First-principles data

## AsTe2 (C2/m, no. 12)
r2SCAN+D3(BJ) results
average distance from the As site to its 5 nearest neighbors: 2.866 Å

## CdAsS2Br (C2/m)
r²SCAN results
average distance from the As site to its 5 nearest neighbors: 2.608 Å

## MgAs2O6 (C2/m, no. 12)
r²SCAN results
average distance from the As site to its 5 nearest neighbors: 1.795 Å